[DFT-PBEsol] tetragonal LaCuAlSi2 (I4mm, No. 107): minimum optical phonon frequency ω_min at the Γ point (imaginary modes negative) = 88.20 cm-1, phonon-induced electrical resistivity parallel to the basal plane at room temperature = 13.38 μΩ·cm, phonon-limited electrical resistivity ρc at room temperature = 40.25 μΩ·cm, electron-phonon interaction constant lambda = 0.361, electron mean free path at room temperature = 10.90 nm
[DFT-r2SCAN] cubic Ba6HfO8 (Fm-3m, No. 225), pressurized to 1 GPa: mean atomic volume = 20.5 Å³ per atom
[DFT-HSE06] cubic CaCdSi (F-43m, No. 216), cell parameters taken from CaMgSi: calculated band gap = 1.02 eV
[PET-OMAD-S (machine-learned potential)] trigonal YScInN3 (P3m1, No. 156), biaxially strained by -3% in the (0001) plane, cell otherwise fixed: strain energy = 33.74 meV per atom, average in-plane normal stress (+ tensile, − compressive) = -15.23 GPa